First-principles data

PBE gives hcp Tc (P63/mmc) a lattice parameter a of 2.752 Å and a cell length c of 4.402 Å. In experiments on Tc (P63/mmc), a = 2.74, c = 4.39 Å (hexagonal). PBEsol predicts that chalcopyrite silver indium selenide has a lattice parameter a of 6.068 Å and a cell length c of 11.854 Å. Measurements on it find a = 6.102, c = 11.69 Å (chalcopyrite, 298 K).